[HSE06] In2Zr6N [Fm-3m]: density of states within about 0.2 eV of the Fermi level = 0.934 states/eV per atom
[HSE06] LaCuAu2 [I4/mmm]: formation energy = -0.5 eV per atom
[r²SCAN] PdV5 [P4/mmm], fixed Ti5Pd cell: lowest optical phonon at the zone centre (negative if imaginary) = -49.88 cm⁻¹
[r²SCAN] L12 titanium trialuminide [Pm-3m], (001) in-plane biaxial strain of -0.5%: lowest optical phonon at the zone centre (negative if imaginary) = 271.4 cm⁻¹